DFT results

| Crystal | Symmetry | Case | Theory | Remark | Result | experimental value |
|---|---|---|---|---|---|---|
| MgO | P3m1 | +1.2% shear strain between [1-100] and [11-20] | DFT-r2SCAN | - | lowest q = 0 optical phonon frequency ν_opt (minus sign if imaginary) 86.57 cm^-1; average ε_∞ 2.831; static refractive index n(0) averaged over directions 1.683 | unstrained MgO (Fm-3m): electronic permittivity = 2.944 (single crystal, 300 K), refractive index = 1.7 (infrared material) |
| TiSi4C5 | I-4 | - | DFT-PBEsol | - | elastic stiffness constant C33 321.2 GPa; elastic stiffness constant C44 150.4 GPa; Voigt-Reuss-Hill Poisson ratio ν_VRH 0.263; v_L (polycrystal) 10.39 km/s; polycrystalline transverse sound velocity 5.894 km/s; elastic-constant Debye temperature T_D 881.3 K | - |
| MgZn3Se2Te2 | P3m1 | -1.2% biaxial strain in the (0001) plane | r2SCAN+D3(BJ) | - | cell volume per atom 26 Å³/atom | - |
| Zr2TiC3 | I4/mmm | - | DFT (LDA) | - | cell volume per atom 12 Å³/atom | - |
| HfAu3 | I4/mmm, #139 | - | DFT-HSE06 | - | density of states within about 0.2 eV of the Fermi energy 0.384 states/eV per atom; mean magnitude of the group velocity on the Fermi surface 7.442 10⁵ m/s | - |
| MoZrTa2Si2 | Fmm2, #42 | - | vdW-DF3-opt2 | - | formation energy per atom -0.5 eV atom⁻¹ | - |
| Nb3CrC4 | Pm-3m, #221 | -2% biaxial strain in the (001) plane | AM05 | - | cell volume per atom 10 Å³/atom | - |
| BaPAs | P21/m | - | SevenNet-0 (machine-learned potential) | without LO-TO splitting | maximum zone-center phonon frequency (no LO-TO splitting) 350 cm^-1 | - |
| Ga3Al2As2Sb3 | R3m, #160 | - | DFT (LDA) | doubtful: the gap is so narrow that the bands may be inverted | electron effective mass 0.04 m_0 | - |
| SrInSn4 | C2/m, #12 | - | DFT-HSE06 | - | cell volume per atom 29 Å³/atom | - |
| TiOs2Ge | Fm-3m, #225 | - | rSCAN | - | cell volume per atom 14 Å³/atom | - |
| TaNi2Al | P4/mmm, #123 | - | PET-OMat-S (machine-learned potential) | - | cell volume per atom 13 Å³/atom | - |